First-principles data

| Crystal | Case | Functional | Remark | Arithmetic mean of the unsigned ⁷¹Ga quadrupole couplings C_Q (eQV_zz/h) at 20 such gallium sites [MHz] | Minimum absolute ⁷¹Ga quadrupolar coupling constant C_Q among 20 sites where that atom is Ga [MHz] | max abs(C_Q) of ⁷¹Ga for 20 sites with Ga as that atom [MHz] | 1σ spread in the absolute ⁷¹Ga quadrupole coupling constant C_Q across 20 sites where the atom is Ga [MHz] |
|---|---|---|---|---|---|---|---|
| amorphous InGaZnO4 (cooled at 3 K/ps) | metal with a share of the trapped electrons at an O vacancy (charge 0) | r2SCAN meta-GGA | such values missed their lab check; a learned potential made the glass | 21.1 | 8.7 | 48.5 | 9.0 |